Calculated properties

crystal & system & theory & remark & result \\
\hline
HfOF$_{2}$ in amorphous form & reaction Hf(NH3)* + 4 F* → Hf vacancy + HfF4(NH3)(g) at a top Hf atom (originally bonded to 6 F), surface area of 1.39 nm² per cell & ωB97M-V//r2SCAN+rVV10 & not checked against measurements; a state may be metastable; one site of one small amorphous model & etch product desorption energy 3.36 eV \\
Co at the Σ5 (001) twist grain boundary in fcc Ir & substituting for Ir, 2.71 solute atoms per nm² & LDA + Landauer transport & the same calculation in r2SCAN missed its lab check on pure metals' clean boundaries; the functionals differ widely on the added resistance; what a magnetic solute adds depends strongly on the functional; the functionals differ on the solute's moment; may not be converged & solute contribution to the specific grain boundary resistance 0.034 fΩ m²; specific resistance 0.632 fΩ m²; average probability of electron reflection 56.4 %; area-normalized Landauer conductance 0.8928 ×10¹⁵ S/m² \\
clean Al(111) surface & N atom (bonded to 2 C and Hf; one of 2 alike) of intact adsorbed HfCp(NMe2)3, θ = 0.91 nm⁻² & r2SCAN ΔSCF on r2SCAN+rVV10 geometries & not checked against measurements; the hole is probably overscreened in this small cell; a charge-transfer final state, so the main line may lie higher & core-level N 1s binding-energy shift (relative to N bonded to 2 C and Hf in gaseous HfCp(NMe2)3, a mean over 3 such atoms, after adding the adsorbate-free surface's work function) 0.58 eV; final-state (screening) part of the N 1s shift (relative to N bonded to 2 C and Hf in gaseous HfCp(NMe2)3, a mean over 3 such atoms, after adding the adsorbate-free surface's work function) -1.17 eV \\
quartz-type GeO$_{2}$ & pair made of an O-site vacancy and Ge-site Y, in the q = +1 charge state & DFT (r2SCAN) & - & net Bader charge of one germanium atom located 3.5 Å from the centre of the defect 2.52 e; O Bader charge (mean of 2 atoms, 3.7 Å from defect centre) -1.28 e; net Bader charge of one germanium atom located 3.7 Å from the centre of the defect 2.51 e; net Bader charge of one oxygen atom located 3.8 Å from the centre of the defect -1.28 e; net Bader charge of one oxygen atom located 4.0 Å from the centre of the defect -1.28 e; net Bader charge of one oxygen atom located 4.7 Å from the centre of the defect -1.26 e \\